Computed values

the gas-phase protolysis Pt(CH2CHCH2)2 + HCOOH → Pt(CH2CHCH2)(HCOO) + CH3CHCH2 by PBE0-D3(BJ)//ωB97X-D3(BJ) (remark: the same calculation in ωB97M-V missed its lab check on activation energies; part of the path wasn't followed, so the barrier may be higher) → ΔH‡(298 K) relative to separated reactants on the singlet surface 41.8 kJ/mol
gas-phase reaction Sb(NMe2)3 + HF → SbF(NMe2)2 + HNMe2 by ωB97M-V//PBE0-D3(BJ) (remark: not checked against measurements; the reactants first form a complex; the barrier from the reactants' complex may be much higher) → enthalpy of activation at 298 K (one step, relative to separated reactants) -41.7 kJ/mol, Δ‡G (one step, 298 K, 1 bar, from separated reactants) 2 kJ/mol, Δ‡G (one step, 500 K, 1 bar, from separated reactants) 32 kJ/mol, Δ‡G (one step, 700 K, 1 bar, from separated reactants) 62 kJ/mol